At the r2SCAN level, CeO2 in Fm-3m (fluorite-type structure, in shear on (001) along [100], other stresses relaxed) (remark: past the first instability in r2SCAN) shows a distance between the Ce-O neighbours that the load stretches most (at 49% shear strain) of 2.922 Å.